Computed values

1. monoclinic HfO2(001) hydroxylated to 7.6 bridged OH groups/nm², C atom (in C2H3O2; bonded to 2 O and C) of reacted acetic acid (split into C2H3O2 (on Hf) and H (on O)), areal coverage of 0.95 per square nanometer: HSE06 ΔSCF on r2SCAN+rVV10 geometries (remark: not checked against measurements; other products may be lower; less sure, as electrons probably drifted into a level that the hole pulls down) BE(C 1s) − BE(C 1s, C bonded to 2 O and C in AcOH gas) -1.60 eV